DFT results

## monoclinic ScTiO3 (#9)
HSE06 hybrid DFT results
largest local moment: 0.66 Bohr magnetons
magnetization: 0.00 T
lowest energy among non-FM spin configurations, referenced to FM: -6 meV per magnetic atom

## triclinic NaAgCu2O4 (#2)
r2SCAN+U results
remark: without scattering by spins
lattice thermal conductivity along the a axis at 300 K from the Boltzmann transport equation with r2SCAN+U: 16.38 W/(m K)
κ_lat,b (300 K, BTE, r²SCAN+U): 8.35 W/(m K)
c-axis lattice thermal conductivity at 300 K from the Boltzmann transport equation with r2SCAN+U: 13.78 W/(m K)
maximum directional κ_L at 300 K from the r2SCAN+U phonon Boltzmann transport equation: 20.91 W/(m K)
average κ_L at 300 K without isotope scattering (r2SCAN+U, phonon BTE): 12.75 W/(m K)

## trigonal CrTeSe (#156)
r2SCAN+rVV10 results
density: 6.13 g/cm3
E_hull (compound itself excluded from the hull): 76 meV atom⁻¹
cohesive energy of the solid: 3.48 eV atom⁻¹
N(E_F): 0.43 per eV per atom

## tetragonal LaAg2GaS4 (#121)
HSE06+D3 results
V/N: 20.5 Å^3/atom

## Ni2Be3Si (P31m)
r2SCAN meta-GGA results
density: 5.14 g/cm3
cohesive energy of the solid: 4.57 eV atom⁻¹
N(E_F): 0.201 per eV per atom

## tetragonal barium metaniobate (#99)
r2SCAN meta-GGA results
density: 5.31 g/cm3
cohesive energy of the solid: 6.59 eV atom⁻¹
experiment: BaNb2O6 (phase not stated): density = 5.44 g/cm³

## popovite (Cu5O2(AsO4)2)
r2SCAN+U, with HSE06's ε∞ results
static dielectric constant: 9.3

## BaPt (P63/mmc)
r2SCAN+rVV10 results
shear modulus μ: 20 GPa
Young's modulus: 53 GPa

## Fe14CoAl (Cmmm), (011) surface
r2SCAN meta-GGA results
E_surf: 2.47 J/m²

## rhombohedral TlGaF6 (#148)
r2SCAN meta-GGA results
calculated minimum vertical gap between the valence and conduction bands: 3.72 eV

## Nb2S3 (R-3m)
HSE06+D3 results
density: 5.62 g/cm3
experiment: Nb2S3 (phase not stated): density = 5.9 g/cm³ (pycnometry)

## monoclinic Mn3Al2Si4 (#5)
r2SCAN meta-GGA results
V/N: 11.9 Å^3/atom

## Ac2HPO2 (Imm2)
r2SCAN+D4 results
density: 7.55 g/cm3
E_hull (compound itself excluded from the hull): 10 meV atom⁻¹

## Al11O15N (P1)
HSE06 hybrid DFT results
density: 3.70 g/cm3
E_hull (compound itself excluded from the hull): 51 meV atom⁻¹

## tetragonal LiMg2AlS4(112) surface (#82)
r2SCAN meta-GGA results
E_surf: 0.78 J/m²

## tetragonal Pd5Au6Sb (#123), spin-orbit: if heavy
the Boltzmann equation for a metal (on r2SCAN's electron-phonon coupling, with PBEsol's spin-orbit correction) results
resistivity due to phonon scattering at 300 K, calculated with the r2SCAN functional and any correction for spin-orbit interaction: 14.60 uOhm cm
ρ_ph(300 K) along the best-conducting direction (r2SCAN, SOC-corrected where applicable): 14.37 uOhm cm
resistivity anisotropy ρ_max/ρ_min (r2SCAN, with any spin-orbit correction): 1.02
r2SCAN electron mean free path at 300 K, including any spin-orbit correction: 12.5 nm
electron Drude lifetime τ_D at T = 300 K from r2SCAN, with spin–orbit correction if any: 15.0 fs
r2SCAN resistivity of a square wire of width 8 nm at 300 K, including any spin-orbit correction: 29.9 uOhm cm